Computed values

bare MgO(100), surface Mg atom (bonded to 5 O, and to Cl of the adsorbate; 0.2 Å above the adsorbate-free surface's top heavy atom) beside reacted HCl (split into Cl (on Mg) and H (on O)), coverage 0.71 per nm² / PBEsol ΔSCF on r²SCAN+rVV10 geometries (remark: its lab check passed, but had no case like this; other products may be lower) / Mg 2p3/2 relative binding energy (substrate line set to zero): 0.69 eV